{"formula": "CuP4(010) surface", "sg": "P21/c", "case": "9.7 Å thin film", "xc": "WC", "work function [eV]": 4.90}
{"formula": "W5As4", "case": "(110) film, about 14 Å thick", "xc": "HSE06", "work function [eV]": 4.13}
{"formula": "titanium disulphide", "case": "Nb dopant on a Ti site in a sheet, sublattice concentration 1/12", "xc": "rev-vdW-DF2", "remark": "doubtful", "work function [eV]": 5.77}
{"formula": "Ca4Rh2Zn3", "sg": "C2/m", "case": "(001) surface, 13.1 Å film", "xc": "SG4", "work function [eV]": 2.71}
{"formula": "Hf3Pd2NiGaAl2", "case": "(010) film, ~12 Å slab cut parallel to {10-10} of the hexagonal parent structure, with Pt occupying the outermost Pd sites", "xc": "optB88-vdW", "work function [eV]": 4.46}
{"formula": "TiAu4(100) surface", "sg": "I4/m", "case": "6.5 Å thin film", "xc": "PBEsol", "work function [eV]": 5.15}
{"formula": "Ni7Zn3", "sg": "C2/m", "case": "(010) surface, 3.6 Å film", "xc": "HSE06", "remark": "doubtful", "work function [eV]": 4.15}
{"formula": "GdRu2B2(010) surface", "sg": "Fddd", "case": "4.4 Å thin film", "xc": "PBEsol", "work function [eV]": 4.04}
{"formula": "Ta8Sn(100) surface", "sg": "I4/mmm", "case": "19.6 Å thin film", "xc": "PBEsol", "work function [eV]": 4.18}
{"formula": "Co6Pd(11-20) surface", "sg": "R-3m", "case": "3.8 Å thin film", "xc": "PBEsol", "work function [eV]": 4.54}
{"formula": "Ta2NbSi2(100) surface", "sg": "P4/mbm", "case": "6.7 Å thin film", "xc": "MS-B86bl", "work function [eV]": 4.34}
{"formula": "Pt5Ag(110) surface", "sg": "P4/mmm", "case": "7.8 Å thin film", "xc": "HSE06", "work function [eV]": 5.36}
{"formula": "Mg5PdAg4", "case": "(101) film, about 13 Å thick ({510} on the underlying cubic axes)", "xc": "r²SCAN", "work function [eV]": 3.70}
{"formula": "CsCuF3(100) surface", "sg": "I4/mcm", "case": "12.9 Å thin film", "xc": "r²SCAN+SOC", "work function [eV]": 5.70}
{"formula": "Au4InSnSb2(100) surface", "sg": "I4/mmm", "case": "8.5 Å thin film", "xc": "optB88-vdW", "work function [eV]": 4.65}
{"formula": "C49 zirconium disilicide(100) surface", "case": "7.3 Å thin film", "xc": "PBEsol", "work function [eV]": 4.49, "measured": "ZrSi2 (Cmcm): work function 3.8 eV (298 K)"}